DFT results

At the ωB97M-V/SMD//B3LYP-D4 level, the aqueous oxidation of the Ge-Si bond of Ge(SiH3)(OH)2-SiH3 (a cluster model of SiGe) by H2O2 (1 further explicit water, etchant at 1 mol/L, multistep oxidation) (remark: this method missed its lab check; ωB97M-V's barriers for Ge and SiGe are far above those from measured etch rates) shows a ZPE part of the Gibbs barrier (25 °C) of 0.8 kJ/mol and a thermal enthalpy component of the free energy barrier at 25 °C of -5.7 kJ/mol. According to ωB97M-V/SMD//B3LYP-D4, aqueous-phase scission of the germanium–oxygen bond in GeH2(SiH3)-OH (a molecular model for SiGe) by HF (plus 3 explicit H2O, etchant conc. 1 M, proceeding associatively) (remark: this method missed its lab check) has a ZPE part of the Gibbs barrier (25 °C) of 1.2 kJ/mol.